Formula & Space group & System & Functional & Result \\
\hline
AsP3 & R3m & -2.25% biaxial strain in the (0001) plane, other dimensions held & r2SCAN+D3(BJ) & reflectance at 589 nm 37.12 %; refractive index at 589 nm 3.866; extinction coefficient at 589 nm 0.956; refractive index at 193 nm 1.567; extinction coefficient at 193 nm 2.939 \\
silver tin thallium sulfide AgSnTlS3 & Cmcm, No. 63 & - & PBEsol & reflectance at 589 nm 45.35 %; refractive index at 589 nm 4.483; extinction coefficient at 589 nm 1.659; refractive index at 193 nm 1.366; extinction coefficient at 193 nm 1.950 \\
HfZr2PtAu2Al3 & Amm2 & - & rSCAN & reflectance at 589 nm 51.47 %; refractive index at 589 nm 3.578; extinction coefficient at 589 nm 2.921; refractive index at 193 nm 1.930; extinction coefficient at 193 nm 2.128 \\
MgHfNbAg & P4mm & - & r2SCAN & reflectance at 589 nm 63.23 %; refractive index at 589 nm 2.462; extinction coefficient at 589 nm 3.847; refractive index at 193 nm 1.196; extinction coefficient at 193 nm 1.911 \\
yttrium palladium germanide YPd2Ge2 & I4/mmm, No. 139 & - & LAK & reflectance at 589 nm 46.02 %; refractive index at 589 nm 1.877; extinction coefficient at 589 nm 2.373; refractive index at 193 nm 1.720; extinction coefficient at 193 nm 1.861 \\
ZrNbCN & Pmma, No. 51 & (001) biaxial strain, ε = +1% & AM05 & reflectance at 589 nm 35.12 %; refractive index at 589 nm 2.527; extinction coefficient at 589 nm 1.772; refractive index at 193 nm 2.095; extinction coefficient at 193 nm 2.149 \\
gold germanide Au4Ge & P4/nbm, No. 125 & - & r2SCAN & reflectance at 589 nm 71.95 %; refractive index at 589 nm 2.354; extinction coefficient at 589 nm 4.724; extinction coefficient at 193 nm 1.767 \\
cubic antiperovskite Ca3GeO & - & ε_biax = +3% in the (001) plane, all other strains zero & LDA & reflectance at 589 nm 39.39 %; refractive index at 589 nm 3.335; extinction coefficient at 589 nm 1.794; refractive index at 193 nm 0.812; extinction coefficient at 193 nm 1.396 \\
CsCl-type TiRu & - & uniaxial [111] strain of -1.5%, laterally clamped & r2SCAN & reflectance at 589 nm 59.28 %; refractive index at 589 nm 5.726; extinction coefficient at 589 nm 3.318; refractive index at 193 nm 0.880; extinction coefficient at 193 nm 2.941 \\
HI & Fm-3m & at 1.5 GPa & rev-vdW-DF2 & reflectance at 589 nm 75.47 %; refractive index at 589 nm 3.188; extinction coefficient at 589 nm 5.870; refractive index at 193 nm 2.228; extinction coefficient at 193 nm 1.151 \\
Hf3NbC2Si2 & P3m1, No. 156 & - & r2SCAN & reflectance at 589 nm 47.76 %; refractive index at 589 nm 3.376; refractive index at 193 nm 2.079; extinction coefficient at 193 nm 2.012 \\
hafnium niobium platinum sulfide HfNbPtS6 & P3m1, No. 156 & +1% [11-20] uniaxial strain & rev-vdW-DF2 & reflectance at 589 nm 43.23 %; refractive index at 589 nm 4.011; extinction coefficient at 589 nm 1.776; refractive index at 193 nm 2.036; extinction coefficient at 193 nm 1.681 \\